DFT results

r2SCAN gives Co4InAs3 (No. 44) a mean Bader charge on cobalt atoms of 0.08 e, a mean Bader charge on indium atoms of 0.56 e and a mean Bader charge on arsenic atoms of -0.30 e. r2SCAN predicts that Mg8Ni2In (No. 12) has an average volume of magnesium atoms by Bader partitioning of 9.1 Å^3, an average volume of nickel atoms by Bader partitioning of 48.4 Å^3 and an average volume of indium atoms by Bader partitioning of 51.9 Å^3. r2SCAN predicts that Mg3Ir2Ga (No. 227) has a reflectivity at 450 nm of 52 %, a reflectivity at 550 nm of 54 %, a reflectivity at 633 nm of 56 % and a reflectivity at 650 nm of 56 %. r2SCAN gives Fe2Ni2Pd2Pt (No. 12) a PDOS(E_F) of iron 3d orbitals per eV per atom of Fe of 0.79, a PDOS(E_F) of nickel 3d orbitals per eV per atom of Ni of 0.78, a PDOS(E_F) of palladium 4d orbitals per eV per atom of Pd of 0.34 and a PDOS(E_F) of platinum 5d orbitals per eV per atom of Pt of 0.34.